First-principles data

| crystal | space group | case | method | remark | segregation energy (on the site nearest the fault plane, negative if bound) [eV] | segregation energy (on the lowest site near the fault, negative if bound) [eV] |
|---|---|---|---|---|---|---|
| orthorhombic TiSi$_2$ | Fddd, #70 | V_Ti at the (001) stacking fault (SF), with a shift of 1/4[110], axes b < a < c | r²SCAN | not checked against measurements | 0.030 | -0.056 |